Simulation summary

With r²SCAN+rVV10, we obtain for Bi2LaRb3Te6 (C2/m, No. 12) a principal component of the electric field gradient at the lanthanum site of 3.16 ×10²¹ V/m², a La-site field-gradient asymmetry parameter of 0.06, an absolute value of eQV_zz/h at the lanthanum nucleus of 15.7 MHz, a La NQR frequency ν_NQR (highest line) of 3.37 MHz, a principal component of the electric field gradient at the bismuth site of -3.56 ×10²¹ V/m² and a Bi-site field-gradient asymmetry parameter of 0.01.

Calculations on Cu9S8 (Fm-3m, No. 225) with DFT (r2SCAN) yield a shortest Cu–S distance of 2.18 angstrom.

Calculations on C3MnN3Rb (P21/c, No. 14) with DFT (r2SCAN) yield a mean atoms-in-molecules (AIM) basin volume for Rb of 28.5 Å³, a mean atoms-in-molecules (AIM) basin volume for Mn of 8.8 Å³, a mean atoms-in-molecules (AIM) basin volume for C of 11.2 Å³ and a mean atoms-in-molecules (AIM) basin volume for N of 20.4 Å³.

With DFT (r2SCAN), we obtain for Cu3LuS3 (R-3, No. 148) an energy above the hull (EAH) of 8 meV per atom, a cohesive energy of 4.53 eV/atom and a crystallographic density Dx of 6.46 g/cc. Measurements on Cu3LuS3 (trigonal, P-3) find a density of 6.44 g/cm³ (direct density measurement).